At the r2SCAN level, Li₂W₄O₁₃ (C2) shows a maximum thickness-extensional electromechanical coupling k_t² of 12.4 %, a maximum longitudinal piezoelectric strain coefficient of 30.4 pC/N, a maximum longitudinal piezoelectric constant e_33 of 4.24 C/m2, a maximum e31,f of 2.36 C/m2, a maximum longitudinal piezoelectric voltage coefficient of 37.1 mV m/N and a (e31,f²/ε)_max of 7.2 GPa.
According to r2SCAN+rVV10, Cs2TeSe2 (Imm2) has a maximum thickness-extensional electromechanical coupling k_t² of 68.4 %, a maximum longitudinal piezoelectric strain coefficient of 321.7 pC/N, a maximum longitudinal piezoelectric constant e_33 of 3.33 C/m2, a maximum longitudinal piezoelectric voltage coefficient of 227.9 mV m/N, a hydrostatic piezoelectric coefficient d_h of 234.3 pC/N and a highest piezoelectric charge constant in shear of 331.5 pC/N.
At the r2SCAN level, Sm₃AgSnS₇ (P6₃) shows a maximum thickness-extensional electromechanical coupling k_t² of 18.1 %, a maximum longitudinal piezoelectric strain coefficient of 70.2 pC/N, a maximum longitudinal piezoelectric constant e_33 of 1.36 C/m2, a maximum e31,f of 1.42 C/m2, a maximum longitudinal piezoelectric voltage coefficient of 294.4 mV m/N and a (e31,f²/ε)_max of 11.4 GPa.
According to r2SCAN, LiNbO3-type MgTiO3 (R3c) has a maximum thickness-extensional electromechanical coupling k_t² of 14.6 %, a maximum longitudinal piezoelectric strain coefficient of 18.7 pC/N, a maximum longitudinal piezoelectric constant e_33 of 2.87 C/m2, a maximum e31,f of 2.28 C/m2, a maximum longitudinal piezoelectric voltage coefficient of 73.4 mV m/N and a (e31,f²/ε)_max of 22.0 GPa.
At the r2SCAN level, BeGeF4 (P21) shows a maximum thickness-extensional electromechanical coupling k_t² of 9.5 %, a maximum longitudinal piezoelectric strain coefficient of 18.3 pC/N, a maximum longitudinal piezoelectric constant e_33 of 0.64 C/m2, a maximum e31,f of 0.36 C/m2, a maximum longitudinal piezoelectric voltage coefficient of 217.0 mV m/N and a (e31,f²/ε)_max of 3.1 GPa.
At the r2SCAN level, K₂NbO₃(OH) (P2₁) shows a maximum thickness-extensional electromechanical coupling k_t² of 0.1 %, a maximum longitudinal piezoelectric constant e_33 of 0.38 C/m2, a maximum e31,f of 0.24 C/m2, a (e31,f²/ε)_max of 0.2 GPa and a maximum thickness-shear electromechanical coupling coefficient k² of 0.4 %.
According to r2SCAN+rVV10, LiZnP (P63mc) has a maximum thickness-extensional electromechanical coupling k_t² of 2.6 %, a maximum longitudinal piezoelectric strain coefficient of 6.3 pC/N, a maximum longitudinal piezoelectric constant e_33 of 0.79 C/m2, a maximum longitudinal piezoelectric voltage coefficient of 36.7 mV m/N, a hydrostatic piezoelectric coefficient d_h of 7.1 pC/N and a highest piezoelectric charge constant in shear of 12.4 pC/N.
At the r2SCAN+rVV10 level, tetragonal Na₂ZnSnS₄ shows a maximum thickness-extensional electromechanical coupling k_t² of 7.2 %, a maximum longitudinal piezoelectric constant e_33 of 0.55 C/m2, a maximum e31,f of 1.38 C/m2, a (e31,f²/ε)_max of 20.3 GPa, a hydrostatic piezoelectric coefficient d_h of 0.0 pC/N and a maximum thickness-shear electromechanical coupling coefficient k² of 40.9 %.
At the r2SCAN level, Zr₃SiO₈ (I4̄2m) shows a maximum thickness-extensional electromechanical coupling k_t² of 11.6 %, a maximum longitudinal piezoelectric constant e_33 of 2.62 C/m2, a maximum e31,f of 9.97 C/m2, a (e31,f²/ε)_max of 161.8 GPa, a hydrostatic piezoelectric coefficient d_h of 0.0 pC/N and a maximum thickness-shear electromechanical coupling coefficient k² of 85.4 %.
According to r2SCAN, KLaSiS4 (P21) has a maximum thickness-extensional electromechanical coupling k_t² of 11.2 %, a maximum longitudinal piezoelectric strain coefficient of 19.4 pC/N, a maximum longitudinal piezoelectric constant e_33 of 0.84 C/m2, a maximum e31,f of 0.33 C/m2, a maximum longitudinal piezoelectric voltage coefficient of 139.5 mV m/N and a (e31,f²/ε)_max of 1.3 GPa.
According to r2SCAN, LiTbCr₂O₈ (P4̄n2) has a maximum thickness-extensional electromechanical coupling k_t² of 0.0 %, a maximum longitudinal piezoelectric strain coefficient of 0.1 pC/N, a maximum longitudinal piezoelectric constant e_33 of 0.01 C/m2, a maximum e31,f of 0.06 C/m2, a maximum longitudinal piezoelectric voltage coefficient of 1.2 mV m/N and a (e31,f²/ε)_max of 0.0 GPa.
At the r2SCAN level, NaBaP (P6̄2m) shows a maximum thickness-extensional electromechanical coupling k_t² of 0.0 %, a maximum longitudinal piezoelectric strain coefficient of 0.8 pC/N, a maximum longitudinal piezoelectric constant e_33 of 0.03 C/m2, a maximum e31,f of 0.04 C/m2, a maximum longitudinal piezoelectric voltage coefficient of 5.0 mV m/N and a (e31,f²/ε)_max of 0.0 GPa.
According to r2SCAN, KHClF (Ima2) has a maximum thickness-extensional electromechanical coupling k_t² of 8.2 %, a maximum longitudinal piezoelectric strain coefficient of 20.7 pC/N, a maximum longitudinal piezoelectric constant e_33 of 0.40 C/m2, a maximum e31,f of 0.39 C/m2, a maximum longitudinal piezoelectric voltage coefficient of 322.0 mV m/N and a (e31,f²/ε)_max of 2.5 GPa.
According to r2SCAN, Na₂ThF₆ (P321) has a maximum thickness-extensional electromechanical coupling k_t² of 0.8 %, a maximum longitudinal piezoelectric strain coefficient of 5.1 pC/N, a maximum longitudinal piezoelectric constant e_33 of 0.20 C/m2, a maximum e31,f of 0.36 C/m2, a maximum longitudinal piezoelectric voltage coefficient of 84.3 mV m/N and a (e31,f²/ε)_max of 2.2 GPa.
According to r2SCAN, ScO(OH) (Pmn2₁) has a maximum thickness-extensional electromechanical coupling k_t² of 4.2 %, a maximum longitudinal piezoelectric strain coefficient of 4.7 pC/N, a maximum longitudinal piezoelectric constant e_33 of 1.17 C/m2, a maximum e31,f of 0.45 C/m2, a maximum longitudinal piezoelectric voltage coefficient of 35.1 mV m/N and a (e31,f²/ε)_max of 1.5 GPa.
At the r2SCAN level, DyBO3 (P212121) shows a maximum thickness-extensional electromechanical coupling k_t² of 0.4 %, a maximum longitudinal piezoelectric strain coefficient of 1.7 pC/N, a maximum longitudinal piezoelectric constant e_33 of 0.26 C/m2, a maximum e31,f of 0.39 C/m2, a maximum longitudinal piezoelectric voltage coefficient of 19.0 mV m/N and a (e31,f²/ε)_max of 1.7 GPa.